DFT results

Within DFT (r2SCAN), Nb2Ga5 [P4/mbm] is found to have an ε<sub>2</sub> at 3 eV excluding the intraband (Drude) term of 17 and an ε<sub>2</sub> at 5 eV excluding the intraband (Drude) term of 13. Within DFT (r2SCAN), La<sub>2</sub>Rh<sub>3</sub>IrGe<sub>4</sub> (lanthanum rhodium iridium germanide) [P-4m2] is found to have an ε<sub>2</sub> at 3 eV excluding the intraband (Drude) term of 12 and an ε<sub>2</sub> at 5 eV excluding the intraband (Drude) term of 9.1. Within DFT (r2SCAN), intermetallic IrZn<sub>5</sub> [Cmmm] is found to have an ε<sub>2</sub> at 3 eV excluding the intraband (Drude) term of 13 and an ε<sub>2</sub> at 5 eV excluding the intraband (Drude) term of 8.9. Within DFT (r2SCAN), intermetallic Pt<sub>2</sub>TiAl [I4/mmm] is found to have an ε<sub>2</sub> at 0.5 eV excluding the intraband (Drude) term of 14, an ε<sub>2</sub> at 0.75 eV excluding the intraband (Drude) term of 23, an ε<sub>2</sub> at 1 eV excluding the intraband (Drude) term of 22, an ε<sub>2</sub> at 1.25 eV excluding the intraband (Drude) term of 20, an ε<sub>2</sub> at 1.5 eV excluding the intraband (Drude) term of 20 and an ε<sub>2</sub> at 2 eV excluding the intraband (Drude) term of 18. Ta<sub>2</sub>Te (tantalum telluride) [C2/m] was studied in DFT (r2SCAN), where its ε<sub>2</sub> at 3 eV excluding the intraband (Drude) term equals 15 and its ε<sub>2</sub> at 5 eV excluding the intraband (Drude) term equals 13. intermetallic La<sub>2</sub>Pd<sub>2</sub>Cu [C2/m] was studied in DFT (r2SCAN), where its ε<sub>2</sub> at 3 eV excluding the intraband (Drude) term equals 12 and its ε<sub>2</sub> at 5 eV excluding the intraband (Drude) term equals 6.7. Within DFT (r2SCAN), CaRh3Sn2 [P6/mmm] is found to have an ε<sub>2</sub> at 3 eV excluding the intraband (Drude) term of 7.0 and an ε<sub>2</sub> at 5 eV excluding the intraband (Drude) term of 6.2. Ga<sub>2</sub>Cu<sub>2</sub>PdNiTi<sub>2</sub> [P-4m2] was studied in DFT (r2SCAN), where its ε<sub>2</sub> at 3 eV excluding the intraband (Drude) term equals 14 and its ε<sub>2</sub> at 5 eV excluding the intraband (Drude) term equals 10. intermetallic Sr<sub>3</sub>Mg<sub>7</sub>Au<sub>4</sub> [C2/m] was studied in DFT (r2SCAN), where its ε<sub>2</sub> at 0.5 eV excluding the intraband (Drude) term equals 100, its ε<sub>2</sub> at 0.75 eV excluding the intraband (Drude) term equals 66, its ε<sub>2</sub> at 1 eV excluding the intraband (Drude) term equals 40, its ε<sub>2</sub> at 1.25 eV excluding the intraband (Drude) term equals 28, its ε<sub>2</sub> at 1.5 eV excluding the intraband (Drude) term equals 20 and its ε<sub>2</sub> at 2 eV excluding the intraband (Drude) term equals 11. intermetallic Ba<sub>3</sub>MgZn [Cmcm] was studied in DFT (r2SCAN), where its ε<sub>2</sub> at 3 eV excluding the intraband (Drude) term equals 4.8 and its ε<sub>2</sub> at 5 eV excluding the intraband (Drude) term equals 2.0. Within DFT (r2SCAN), La2CuZn7 [P-4m2] is found to have an ε<sub>2</sub> at 0.5 eV excluding the intraband (Drude) term of 84, an ε<sub>2</sub> at 0.75 eV excluding the intraband (Drude) term of 57, an ε<sub>2</sub> at 1 eV excluding the intraband (Drude) term of 41, an ε<sub>2</sub> at 1.25 eV excluding the intraband (Drude) term of 30, an ε<sub>2</sub> at 1.5 eV excluding the intraband (Drude) term of 22 and an ε<sub>2</sub> at 2 eV excluding the intraband (Drude) term of 14. intermetallic La<sub>3</sub>Pd<sub>4</sub>Sn<sub>4</sub> [Immm] was studied in DFT (r2SCAN), where its ε<sub>2</sub> at 3 eV excluding the intraband (Drude) term equals 12 and its ε<sub>2</sub> at 5 eV excluding the intraband (Drude) term equals 8.0. Ti2NiAs [P21/m] was studied in DFT (r2SCAN), where its ε<sub>2</sub> at 3 eV excluding the intraband (Drude) term equals 16 and its ε<sub>2</sub> at 5 eV excluding the intraband (Drude) term equals 9.1. Cu<sub>7</sub>ZnSi<sub>2</sub> (copper zinc silicide) [I4/mmm] was studied in DFT (r2SCAN), where its ε<sub>2</sub> at 0.5 eV excluding the intraband (Drude) term equals 36, its ε<sub>2</sub> at 0.75 eV excluding the intraband (Drude) term equals 35, its ε<sub>2</sub> at 1 eV excluding the intraband (Drude) term equals 57, its ε<sub>2</sub> at 1.25 eV excluding the intraband (Drude) term equals 41, its ε<sub>2</sub> at 1.5 eV excluding the intraband (Drude) term equals 19 and its ε<sub>2</sub> at 2 eV excluding the intraband (Drude) term equals 6.9. Within DFT (r2SCAN), ScMoB<sub>2</sub> (scandium molybdenum boride) [Pmc2<sub>1</sub>] is found to have an ε<sub>2</sub> at 3 eV excluding the intraband (Drude) term of 18 and an ε<sub>2</sub> at 5 eV excluding the intraband (Drude) term of 11. Within DFT (r2SCAN), intermetallic Ta<sub>5</sub>Nb<sub>4</sub>Pd [P4/mmm] is found to have an ε<sub>2</sub> at 3 eV excluding the intraband (Drude) term of 16 and an ε<sub>2</sub> at 5 eV excluding the intraband (Drude) term of 18.